Simulation summary

[r²SCAN] tetragonal Ag2BeGeS4 (#82): electron Frohlich coupling = 0.429, electron polaron binding = 17 meV, electron polaron mass = 0.26 m_e, mean longitudinal polar phonon = 40 meV
[r²SCAN] wurtz-kesterite Ag2CdSnS4: powder d = 14.3 pm/V, largest d with pump and harmonic polarised alike = 29.8 pm/V, Miller ratio = 0.081 pm/V
[HSE06+SOC] triclinic ScPSe4 (#2): undoped conductivity over relaxation time (900 K) = 0.00024 ×10¹⁸ per Ω m s
[HSE06] trigonal Mg2CdO3 (#164): electronic permittivity = 3.64, refractive index = 1.91, birefringence = 0.017, reflectance below the gap = 0.098, electronic polarisability = 7.08 Å³ per formula unit
[HSE06+SOC] half-Heusler ScNiBi, conduction electrons: Seebeck coefficient at 900 K (doping 1e+18 per cm³) = -16 μV/K, Seebeck coefficient at 900 K (doping 1e+19 per cm³) = -38 μV/K, Seebeck coefficient at 900 K (doping 1e+20 per cm³) = -187 μV/K, Seebeck coefficient at 900 K (doping 1e+21 per cm³) = -132 μV/K
[r²SCAN+SOC] ZnInGaTe4 (I-4), holes: highest power factor over relaxation time (300 K) = 6.2 ×10¹⁰ W/(m K² s), highest power factor over relaxation time (600 K) = 20 ×10¹⁰ W/(m K² s), highest power factor over relaxation time (900 K) = 35 ×10¹⁰ W/(m K² s)
[r²SCAN+U] cubic Mn2Pt2O7 (#227), temperature: 300 K: frequency below which heat is carried (50%) = 75 cm-1, frequency below which heat is carried (90%) = 203 cm-1
[r²SCAN+U] rhombohedral Mg2TaMoO6 (#146), temperature: 600 K: lattice thermal conductivity = 4.3 W/(m K), isotopically pure lattice thermal conductivity = 4.3 W/(m K), lattice thermal conductivity in 100 nm grains = 3.1 W/(m K), lattice thermal diffusivity = 1.2 mm²/s, isochoric heat capacity = 3.45 MJ/(m³ K), heat capacity weighted anharmonic linewidth percent of frequency = 3.9
[r²SCAN] orthorhombic BeGeN2 (#33) (remark: signs depend on the cell's orientation): piezoelectric strain coefficient (d15) = -0.6 pC/N, piezoelectric strain coefficient (d24) = -0.3 pC/N, piezoelectric strain coefficient (d31) = -0.3 pC/N, piezoelectric strain coefficient (d32) = -0.5 pC/N, piezoelectric strain coefficient (d33) = 0.7 pC/N
[r²SCAN] rhombohedral Mg3WO6 (#148), temperature: 300 K: lattice thermal conductivity within one 100 nm grain (a) = 3.0 W/(m K), lattice thermal conductivity within one 100 nm grain (b) = 3.0 W/(m K), lattice thermal conductivity within one 100 nm grain (c) = 2.5 W/(m K)
[r²SCAN] trigonal BaCu2SnS4 (copper barium tin sulfide) (#152): rms displacement along one axis at 298 K (Ba) = 0.106 Å, rms displacement along one axis at 298 K (Cu) = 0.129 Å, rms displacement along one axis at 298 K (Sn) = 0.093 Å, rms displacement along one axis at 298 K (S) = 0.101 Å
[r²SCAN] orthorhombic Y3GaS6 (#36): highest polar longitudinal frequency = 386 cm-1
[HSE06+SOC] Ag2GeSiTe4 (Fmm2), holes: Seebeck coefficient at 600 K (doping 1e+18 per cm³) = 383 μV/K, Seebeck coefficient at 600 K (doping 1e+19 per cm³) = 333 μV/K, Seebeck coefficient at 600 K (doping 1e+20 per cm³) = 177 μV/K, Seebeck coefficient at 600 K (doping 1e+21 per cm³) = 86 μV/K
[r²SCAN] LiInSi2O6 (C2/c): rms displacement at 298 K (Li, a) = 0.132 Å, rms displacement at 298 K (Li, b) = 0.123 Å, rms displacement at 298 K (Li, c) = 0.099 Å, rms displacement at 298 K (In, a) = 0.070 Å, rms displacement at 298 K (In, b) = 0.071 Å, rms displacement at 298 K (In, c) = 0.061 Å
[r²SCAN+rVV10 and HSE06] MnGaAlSe4 (I-4): largest longitudinal e = 0.12 C/m², largest longitudinal d = 2.1 pC/N, largest shear d = 6.1 pC/N, size of hydrostatic d = 0.0 pC/N, largest longitudinal g = 27.9 mV m/N, largest thickness coupling k2 = 0.2 %
[r²SCAN] rhombohedral Ba4Ta2WO12 (#160): electronic permittivity = 4.44, ionic permittivity = 49.3, refractive index = 2.11, birefringence = 0.111, reflectance below the gap = 0.127, electronic polarisability = 34.6 Å³ per formula unit